Simulation summary

PuZn3Rb2F12 (space group R-3m) by DFT-r2SCAN -> E_form -3.0 eV per atom
Ni2B (space group P-1) by DFT-r2SCAN -> spectral reflectance R(λ) at 450 nm 49 %, spectral reflectance R(λ) at 550 nm 53 %, spectral reflectance R(λ) at 633 nm 56 %, spectral reflectance R(λ) at 650 nm 56 %